DFT results

We ran DFT (LDA) on wurtzite AlN with B on 8.33% of the cation sites, with the dopants filling whole columns along c (stress-free, Al44B4N48 cell, single domain) (remark: not checked against measurements) and found that its C11 is 415 GPa, its C12 is 149 GPa, its C13 is 119 GPa, its C33 is 380 GPa and its C44 is 123 GPa.
We ran DFT-r2SCAN on substitutional Ru on the Al site at the Σ5 (310)[001] symmetric tilt grain boundary in L1₂-ordered Al₃Sc (on an Al site at a distance of 2.5 Å from the grain boundary plane, 1 solute atom per 1.06 nm² of boundary) (remark: not checked against measurements) and found that its segregation energy from substitutional solution in the Al₃Sc bulk (negative when the solute is bound) is -1.09 eV.
We ran DFT-PBEsol on the (4 3 -3)-oriented surface of molybdenum disilicide (C11b structure, unreconstructed, vicinal to (110)) (remark: not checked against measurements) and found that its surface energy is 2.63 J m⁻².
When an O atom (of a hydroxyl; neighbours Zn at 1.89 Å (which has 4 O), Zn at 1.94 Å (4 O), In at 2.29 Å (6 O); H at 1.002 Å; 1.0 Å from the defect) at interstitial H (charge -1; as a hydroxyl; nearest metals Zn at 2.6 Å, Zn at 2.6 Å, Ga at 2.6 Å, Ga at 2.6 Å and In at 2.9 Å) in amorphous 1:1:2 indium-gallium-zinc oxide is calculated with DFT-r2SCAN (remark: not checked against measurements; a learned potential made the glass; metals trap two of the electrons, and in HSE06 such forms are almost never as stable as charge +1; includes a lasting rearrangement of the glass; without the cell's charged background, about 0.2 eV higher per unit of positive charge; with the core hole its sign may differ), the initial-state O 1s binding energy relative to the average for oxygen in the defect-free film is 0.63 eV and the defect-induced initial-state shift in the O 1s binding energy of the same atom is 0.17 eV.
When Al_5 on clean monoclinic HfO₂(-111) (no reaction with the surface) is calculated with DFT-PBEsol (remark: the same calculation in r2SCAN+rVV10 missed its lab check; the flat form isn't level), the energy of the heaped or upright form less the flat-lying form is -0.47 eV.
We ran ωB97M-V//ωB97X-D3(BJ) on the gas-phase ion-pair formation e⁻ + BaF2 → BaF⁺ + F⁻ + e⁻ (remark: not checked against measurements) and found that its thermodynamic threshold (T = 0 K) is 7.42 eV.
When tris(acetylacetonato)iridium adsorbed on a full inhibitor layer of (dimethylamino)trimethylsilane (bound by SiMe3(NMe2) + H* → SiC3H9* + C2H7N; 2.8 per nm²), less one molecule per cell, on a-SiO₂ (4.1 OH/nm²) (1.45 nm² of surface per supercell) is calculated with rev-vdW-DF2//r2SCAN+rVV10 (remark: not checked against measurements; one patch of a glass that a learned potential made; the slab has a lower form), the molecular ΔE_ads (negative for binding) is -0.69 eV.
We ran DFT (LDA) on perovskite SrTiO3 ((001) film at -1% biaxial strain, space group I4cm) (remark: not checked against measurements) and found that its strain energy relative to the unstrained cell is 6.8 meV per formula unit and its in-plane stress (σ_xx + σ_yy)/2 (tensile positive) is -2.6 GPa.
When the reaction Si-O + H2O → Si-OH + H-O of one molecule with one Si-O bond in MgSiO₃ (amorphous) (local environment of one typical 1.62 Å bond: 4 O around the attacked Si, 1 Si and 2 Mg around the leaving O, whose remaining bonds make 98° and 130° with that bond) is calculated with r2SCAN on r2SCAN+rVV10 geometries (remark: barely checked against measurements; a learned potential made the glass; other bonds change too; probably about 0.2 eV too low, to judge by coupled cluster on molecules; the search is unsure in glasses with a metal; includes the molecule's move from another atom, where it may react more easily; the attacked bond doesn't fully break), the barrier height from the molecule's lowest-energy configuration adjacent to the bond is 2.77 eV.
We ran ωB97M-V/SMD//B3LYP-D4 with no outer waters on the aqueous conversion of [VCl2(OH)(H2O)3]⁺ (octahedral, doublet) to [VCl2(OH)(H2O)2]⁺ (trigonal bipyramidal, doublet) (balanced by liquid water) (remark: not checked against measurements) and found that its Gibbs energy change under standard-state conditions at 25 °C is 23.4 kJ/mol.
We ran HSE06 on r2SCAN geometries on an extra Mg atom in porous organosilicate glass (SiCOH) with two methyl groups to three Si (charge +2, Fermi level at mid-gap, mean over cells' lowest sites) (remark: not checked against measurements; the glass is a bond-switching model) and found that its insertion energy relative to an isolated Mg atom is -1.29 eV.
When polar orthorhombic (Pca21) ZrO2 ((001) film at -2% biaxial strain, lowest unconstrained path found for polarization reversal in 32 formula units) is calculated with HSE06 on r2SCAN+rVV10 geometries (remark: not checked against measurements; the path passes a structure below both polar states), the polarization reversal barrier is 31.3 meV per formula unit.
We ran scalar-relativistic LDA on a pair of neutral In and Os atoms in vacuum (lowest electronic state found, relative to the separated-atom limit) (remark: not checked against measurements) and found that its interatomic potential at 0.4 Å is 8190.0 eV, its interatomic potential at 0.45 Å is 5666.3 eV, its interatomic potential at 0.5 Å is 4042.4 eV, its interatomic potential at 0.6 Å is 2207.7 eV, its interatomic potential at 0.7 Å is 1262.2 eV and its interatomic potential at 0.8 Å is 738.0 eV.
When the gas-phase ligand exchange MoH2Cp2 + AlCl3 → MoHCp2Cl + AlHCl2 is calculated with ωB97M-V//ωB97X-D3(BJ), the Eckart tunnelling correction κ for the highest-energy TS at 100 °C is 1, the Eckart tunnelling correction κ for the highest-energy TS at 200 °C is 1, the Eckart tunnelling correction κ for the highest-energy TS at 300 °C is 1 and the Eckart tunnelling correction κ for the highest-energy TS at 400 °C is 1.
When the dissociation of gaseous MgBr(OH) into MgBr and OH is calculated with PBE0-D3(BJ)//ωB97X-D3(BJ) (remark: not checked against measurements), the BDE(0 K) is 4.35 eV.
When Sn on In's site next to a vacancy of In in bixbyite In2O3 (Ia-3) (charge -1, spin 1/2, on the In site with 6 O at a mean 2.18 Å and the In site with 6 O at a mean 2.19 Å, about C1 symmetry, nucleus: O with 4 In at 2.17 to 2.26 Å, 2.73 Å from the atom with the most spin) is calculated with PBEsol on HSE06 geometries (remark: this charge is never the stable one), the ¹⁷O Fermi contact term is -0.30 MHz, the ¹⁷O axial hyperfine parameter b with A∥ = a + 2b is -10.0 MHz, the quadrupolar coupling constant χ of oxygen-17 is 1.70 MHz and the net unpaired spin inside the atomic Voronoi polyhedron is 0.060 electrons.